With r2SCAN+rVV10, we obtain for wurtzite-type AlN with zinc substituted on 12.5% and tungsten on 4.17% of the cation sites (zero external stress, random alloy modelled by one Al40Zn6W2N48 SQS) a density (ρ) of 4.056 g/cm³, an effective polar phonon frequency perpendicular to c of 618 1/cm and an effective polar-mode frequency along the c-axis of 553 1/cm.
With ωB97X-D3(BJ), we obtain for gaseous n-C4F9⁻ (singlet, anion of: nonafluorobutyl radical) a shortest carbon–fluorine bond length of 1.336 angstrom, a length of the longest C–F bond of 1.420 angstrom, a shortest C–C bond length of 1.515 angstrom and a longest C–C bond distance of 1.559 angstrom.
With r2SCAN+rVV10, we obtain for SO2/CoSi2(111), clean surface, Si-Co-Si trilayer termination (associative (non-dissociative) adsorption at 0.91 nm⁻²) a net atoms-in-molecules (Bader) charge on the adsorbate of -1.48 e and a work function change upon adsorption of -0.02 eV.
With one-shot HSE06 on r2SCAN+rVV10 orbitals and geometries, we obtain for a slab model of the tetragonal ZrO2 (001) surface (P42/nmc, free-standing, 6 cation layers) (orientation given for a 3.6 × 3.6 × 5.2 Å bulk cell, each surface carrying 2 adsorbed HCl per 26 Å²) (remark: not checked against measurements; sensitive to the arrangement of H; the k-mesh can miss a band edge) an energy from the valence band maximum to the vacuum level (average of both surfaces) of 8.78 eV, an E_vac − E_CBM averaged over both faces of 4.05 eV and a calculated band gap Eg (counting any surface states) of 4.73 eV.
With PBEsol on rescaled r2SCAN geometries, we obtain for a free-standing 1 nm diameter [0001] nanowire of Os [P63/mmc] (24 atoms per repeat, 300 K, current along the wire) (remark: not checked against measurements; functionals differ widely on its moments) a ballistic conductance of 10.4 G₀, a ballistic conductance per unit cross-sectional area of 1.04 ×10¹⁵ S/m², a ballistic conductance per unit area relative to bulk of 0.720 and a relative conductivity σ/σ_bulk (constant-τ approximation, same τ for both) of 0.273.
With r2SCAN, we obtain for polar orthorhombic (Pca21) Hf0.5Zr0.5O2 with Sc on 3.12% of the cation sites and P on 3.12% of the cation sites (stress-free, one quasi-random Hf15Zr15ScPO64 cell, single domain, axis 1 the long one and 3 along the polarization as counted from fluorite) (remark: not checked against measurements) a piezoelectric coefficient d33 of -1.3 pm/V, a piezoelectric coefficient d31 of -4.9 pm/V, a piezoelectric coefficient d32 of -2.4 pm/V, a piezoelectric coefficient d15 of -3.7 pm/V, a piezoelectric coefficient d24 of 7.5 pm/V and an effective d33,f of a film clamped by its substrate, along c of -3.50 pm/V.
With r2SCAN-D4//ωB97X-D3(BJ), we obtain for the gas-phase dissociative ionization e⁻ + Rh(Me-amd)(C2H4) → Rh(Me-amd) + C2H4⁺ + 2 e⁻ (Me-amd: N,N'-dimethylacetamidinato) (remark: not checked against measurements; a ground state's spin is unsure) a thermodynamic threshold energy at 0 K of 12.43 eV.
Calculations on the K_{i}–C_{O} complex in alpha-quartz SiO2 (charge +2, C1 symmetry, atom: the defect's C, with 1 O, 2 Si and 1 K as neighbours) with r2SCAN yield a largest eigenvalue of the on-site force-constant matrix (all other atoms held fixed) of 31.4 eV/Å², an intermediate principal value of the onsite force-constant tensor Φii (all other atoms clamped) of 20.5 eV/Å² and a lowest eigenvalue of the single-atom Hessian (all other atoms frozen) of 7.08 eV/Å².
Calculations on non-polar orthorhombic (Pbcn) Hf0.5Zr0.5O2 with Te on 3.12% of the cation sites (stress-free, one quasi-random Zr16Hf15TeO64 cell) with r2SCAN (remark: not checked against measurements) yield a shortest pseudocubic lattice parameter of 4.960 angstrom, an intermediate-length cell edge in the pseudocubic setting of 5.235 angstrom and a largest pseudocubic lattice parameter of 5.730 angstrom.
Calculations on SiClI3(ads) on PtSi(011) (b < a < c setting) with outermost Si layer with detailed balance with unit sticking on optB88-vdW//rev-vdW-DF2 (remark: the same calculation in rev-vdW-DF2 missed its lab check on binding energies; a pose with a barely broken bond is lower; some starts fell apart, so it may be short-lived) yield a log10(kd/s⁻¹) for desorption at 200 °C of 9.0, a log10(kd/s⁻¹) for desorption at 300 °C of 10.4 and a log10(kd/s⁻¹) for desorption at 400 °C of 11.3.
With r2SCAN+rVV10, we obtain for one Se atom on free-standing graphene with a single C vacancy (where it lands) a highest harmonic wavenumber of the guest with the sheet frozen of 298 1/cm, a frozen-sheet ν̃_harm of the 2nd highest guest mode of 298 1/cm and a 3rd highest harmonic wavenumber of the guest with the sheet frozen of 264 1/cm.
With HSE06 on r2SCAN+rVV10 geometries, we obtain for rutile TiO2 with 3 Zr for Ti in 8 formula units (one quasi-random cell, stress-free, space group Cm) (remark: not checked against measurements) a calculated band gap Eg of 3.79 eV.
Calculations on the reaction SiH3CH3(g) → SiH2CH3* + H* (dissociative adsorption) at the two atoms of one dimer (bare Ge and bare Ge) on otherwise H-covered Ge(001)-2×1 (2.56 nm² cell) with HSE06-D3(BJ)//r2SCAN+rVV10 (remark: not checked against measurements) yield a ΔE_ads before reaction (negative if bound) of -0.60 eV and a reaction energy relative to the separated reactants of -1.86 eV.
Calculations on Ga-doped polar orthorhombic Hf0.5Zr0.5O2 (Pca2₁) with Ga on 6.25% of cation sites and charge-compensating vacancies on 1.56% of O sites (uniform switching through the tetragonal structure, (111) film, ε_biax = +1%, one quasirandom Hf15Zr15Ga2O63 cell) with r2SCAN+rVV10 (remark: the tetragonal structure is distorted) yield a volume per cation site (TS) of 33.80 Å3 and a calculated band gap Eg (at the transition state) of 4.03 eV.
With ωB97M-V/SMD//B3LYP-D4 with no outer waters, we obtain for the neutral complex [Zn(C3H5NO2S)(H2O)2] in water (distorted trigonal bipyramidal, singlet, ligand bound by 1 amine N, 1 carboxyl O and 1 thiol S; ligand, in any protonation state: L-cysteinate) a Zn–O(carboxyl) Wiberg bond index of 0.10, a Wiberg bond index between Zn and the amine N of the ligand of 0.12, a Wiberg bond order from Zn to the ligand's thiol S of 0.31, a smallest Zn–O(water) Wiberg bond index (WBI) of 0.10 and a largest Wiberg index between zinc and any aqua ligand of 0.11.
With B2GP-PLYP-D3(BJ)//ωB97X-D3(BJ), we obtain for the gas-phase dissociative electron attachment e⁻ + SnCl(OMe) → SnCl⁻ + OCH3 (remark: not checked against measurements) a thermodynamic threshold energy at 0 K of 2.20 eV.